Calculated properties

[r2SCAN+U] Ni2Cr2Ge2O9 (P-3c1): largest local moment = 2.40 μB, μ_0M_s = 0.00 T, FM stabilisation energy against the most favourable competing order = -50 meV per magnetic atom
[DFT-r2SCAN] LuSc7O4 (R3m): largest local moment = 0.15 μB, μ_0M_s = 0.00 T, modulus of the electron spin polarization P(EF) = 4 %, FM stabilisation energy against the most favourable competing order = 10 meV per magnetic atom